DFT results

formula & symmetry & case & functional & remark & result \\
\hline
Se$_{8}$S & C2 & wavelength: 580, thickness: 500, diameter: 5, bias: 0, gap: HSE06, bands: semilocal, shift: 0.2 & a photodiode's simulation (drift-diffusion from r2SCAN+rVV10 and HSE06, with an input set by hand) & with an input set by hand & photodiode quantum efficiency (QE) at 580 nm 95 % \\
K$_{2}$Sn$_{2}$O$_{3}$ & I2$_{1}$3 & wavelength: 580, thickness: 600, diameter: 10, bias: 0.5, gap: G0W0, bands: semilocal & a photodiode's simulation (drift-diffusion, with G0W0's gap and AMSET on r2SCAN's bands) & - & photodiode quantum efficiency (QE) at 580 nm 0.00 %; bandwidth-efficiency product (BEP) 0.00 GHz \\